r²SCAN gives the (110) surface of Ag2CdGeS4 (Pmn21) a specific surface energy of 0.28 J/m2.

r2SCAN+D4 gives La3GeTe2 (Fddd) an atomic volume of 33.1 Å^3/atom.

r²SCAN gives S5Sc7Si (Cmcm, orthorhombic) a D_calc of 3.48 g cm⁻³, an energy relative to competing phases of 15 meV/atom, an energy of cohesion of 5.45 eV/atom and a N(E_F) of 0.63 per eV per atom.

r2SCAN+U, scaled to measurement gives Be2F6Mg (C2/c, monoclinic) a r²SCAN+U emission energy E_em of Mn²⁺ of 2.49 eV.